First-principles data

Crystal & Symmetry & Theory & Remark & B/G ratio & Speed of sound (longitudinal) [km/s] & Sound velocity vT (shear mode) [km/s] & vm [km/s] & Debye temperature (ΘD) [K] & Theoretical minimum κL [W/(m K)] \\
\hline
Ti2WZn & P4/mmm & r2SCAN & metallic, and in good metals electrons carry most of the heat & 2.53 & 4.97 & 2.53 & 2.83 & 336 & 0.89 \\